Computed values

formula & space group & case & theory & remark & result \\
\hline
CoCuAl$_2$ intermetallic & P4/mmm & neutral copper on the cobalt site (Cu$_{\mathrm{Co}}$), 32 atoms per supercell & GGA-PBE & doubtful & total spin moment per cell 1.884 Bohr magnetons \\
sodium manganese phosphide NaMnP & P4/nmm & (100) surface plane, film 3.8 angstroms in thickness & GGA-PBE & - & surface energy σ 0.87 J/m^2 \\